## Si–O bond rupture in Si(OH)3-OH on reaction with H3PO4 in aqueous medium, 1 M etchant, 2 more waters treated explicitly, associative channel
ωB97M-V/C-PCM//B3LYP-D4 results
remark: this method missed its lab check
relative free energy of the product complex (PC) at 25 °C, with the sum of the isolated reactants set to zero: 2.6 kJ mol⁻¹

## Ga-O bond-breaking step in the aqueous HCl etching of In, Ga, Zn or Sn oxide (e.g. IGZO or ITO, modeled by the Ga(OH)2(H2O)-OIn(OH)2(H2O) cluster), pathway with the new ligand coordinating to the metal first, 3 additional explicit waters, preformed etchant complex at 1 mol/L
r2SCAN-D4/SMD//B3LYP-D4 results
remark: this method missed its lab check; includes the metal's uptake of water; the metal may hold too few waters; forms with a further bridge, which can be much lower, were left out
relative free energy of the product complex (PC) at 25 °C, with the sum of the isolated reactants set to zero: -77.8 kJ mol⁻¹